Computed values

We ran PBEsol on an ultrathin sheet of Ge₂PBr (-1% biaxial strain in its plane) (remark: without LO-TO splitting) and found that its maximum zone-center phonon frequency (no LO-TO splitting) is 374 cm^-1.
We ran LDA on an ultrathin sheet of MoS₂ (-0.5% uniaxial strain along a shortest lattice vector) and found that its electron affinity (EA) is 4.1 eV.